Calculated properties

According to r2SCAN meta-GGA, K2NiF4-type Ca2SiO4 has a density-of-states mass of conduction electrons of 0.63 m₀, a Nc at 300 K of 1.3e+19 cm⁻³, a gap to the next-higher conduction band of 1.48 eV, a mh of 1.2 m₀, a density of states effective mass of holes of 3.6 m₀ and a 300 K effective density of valence-band states NV of 1.7e+20 cm⁻³.

According to r2SCAN+rVV10, C23H27N3O3S (space group P1) has a density-of-states mass of conduction electrons of 3.0 m₀, a Nc at 300 K of 1.3e+20 cm⁻³, a gap to the next-higher conduction band of 1.33 eV, a mh of 14 m₀, a density of states effective mass of holes of 10 m₀ and a 300 K effective density of valence-band states NV of 8.3e+20 cm⁻³.